Crystal; Space group; System; Functional; Remark; Result
LiTiP2O7 (lithium titanium pyrophosphate); P21; -; HSE06; -; "calculated energy gap between occupied and unoccupied states 3.174 eV; maximum local spin moment 0.771 μB"
Fe4Pt5; I4/mmm; -; MS1; -; calculated energy gap 0.00 eV
CoFeNi3Pt3; C2/m; -; HSE06; -; net magnetic moment μ 1.21 μB per atom
ordered Ba0.5Sr0.25Ca0.25; F-43m; -; PBEsol; -; ν_VRH 0.250
D024 Pt3Ti; P63/mmc; Mg on the Ti site (site 2 of 2), 1 in 12; PBEsol; -; ΔE_sub 0.40 eV
GePt8 (100) surface; I4/mmm; 8.3 Å film; PBEsol; -; γ_surf 1.94 J m⁻²
AuCaZn3; -; thin (100)-oriented layer, about 8 Å thick, with Pt for the outermost Au; HSE06; -; calculated energy gap 0.00 eV
ordered Hf0.25Ti0.75O2; Immm; -; SevenNet-l3i5 (machine-learned potential); -; enthalpy of formation -3.13 eV per atom
Ge5Nb2SiTi; C2; -; r2SCAN+SOC; -; "electronic density of states near the Fermi level (within about 0.4 eV) 0.297 states/eV per atom; energy relative to the composition-weighted average of TiNb2Ge6 and TiNb2Si6 in their C222 forms 11.44 meV atom⁻¹"
HfNbSnTi (110) surface; P4mm; 7.4 Å film; PET-OMat-S (machine-learned potential); -; γ_surf 1.50 J m⁻²
AgCoZr4; P4/mcc; -; PBEsol; -; bulk modulus 118 GPa
CrMn2Si; Fm-3m; -; r²SCAN; -; lattice parameter a 5.549 angstrom
CN4Sc5 (100) surface; I4/m; 10.7 Å film; r²SCAN; -; γ_surf 1.89 J m⁻²
Sc2HfGa; P4/mmm; -; WC; -; electronic density of states near the Fermi level (within about 0.2 eV) 0.961 states/eV per atom
Hf3Lu4O12 (010) surface; P-1; 12.1 Å film; HSE06; -; electron affinity (EA) 1.90 eV
Hf2MoPtSi2; Pmn21; Zr on the Hf site (9-fold site), 1 in 8; r²SCAN; -; ΔE_sub -0.20 eV
Cu3Te4Zn; P-43m; neutral O interstitial, 32-atom cell, from the pure elements; MACE-MPA-0 (machine-learned potential); -; ΔE_f -1.14 eV
Al4GaInSe6; Cm; -; r2SCAN+D3(BJ); -; enthalpy of formation -0.75 eV per atom
GaIn3P3Sb; Amm2; -; HSE06; -; "calculated minimum direct band gap 0.847 eV; hole effective mass (harmonic mean over directions) 0.149 m_0"
cubic perovskite BaFeO3; -; Mn on the Fe site, 1 in 7; r²SCAN; -; mean distance between the dopant and its 6 nearest neighbours 1.973 angstrom
Cd3Hg2Se2Te3; Cm; -; HSEsol; -; calculated energy gap 0.59 eV
InAlS3; P63/mmc; neutral In interstitial, 30-atom cell; HSE06; -; "calculated largest eigenvalue gap in the neighborhood of the Fermi level 0.758 eV; calculated energy gap between occupied and unoccupied states 0.000 eV"
Hf2Te6Ti; C2/m; nanosheet, 1 layer; r2SCAN+D3(BJ); -; enthalpy of formation -0.82 eV per atom
monoclinic barium bismuthate; C2/m; Ag on the Bi site (site 1 of 2), 1 in 6; HSE06; -; electronic density of states near the Fermi level (within about 0.4 eV) 0.071 states/eV per atom
As3B2In3P2; Cm; Sb on the P site (3-fold site), 1 in 6; PBEsol; doubtful: it relaxed to a cell whose proportions differ from the given one's by over 8%; electronic density of states near the Fermi level (within about 0.4 eV) 0.073 states/eV per atom
F2NiPd; R-3m; -; PBEsol; -; "elastic modulus C12 46.79 GPa; elastic modulus C13 30.29 GPa; elastic modulus C33 69.97 GPa; elastic modulus C44 9.59 GPa; maximum local spin moment 1.440 μB; ν_VRH 0.348"
Fe4TiZn; F-43m; -; v2-sregTM; doubtful; "electronic density of states near the Fermi level (within about 0.4 eV) 0.778 states/eV per atom; spin polarisation near the Fermi level -20.03 %; maximum local spin moment 1.864 μB"
Ta2NbWRu2; Cmmm; neutral Ta vacancy, 24-atom cell, from the pure elements; PBEsol; -; ΔE_f 2.71 eV
Cu3In7; Im-3m; neutral In on the Cu site, 40-atom cell; r²SCAN; -; electronic density of states near the Fermi level (within about 0.4 eV) 0.380 states/eV per atom
NbMo3S7Se; Pm; -; BEEF-vdW; doubtful; electronic density of states near the Fermi level (within about 0.4 eV) 0.282 states/eV per atom
ordered HgS0.5Te0.5; I-42d; neutral vacant Te site, 32-atom cell; HSE03; -; "calculated largest eigenvalue gap in the neighborhood of the Fermi level 0.777 eV; calculated energy gap between occupied and unoccupied states 0.777 eV"
Pd3PtSi8; C2/m; -; AM05; doubtful: it includes the strain energy of another functional's geometry; energy relative to the composition-weighted average of PtSi2 and PdSi2 in their Pnnm forms 0.099 meV atom⁻¹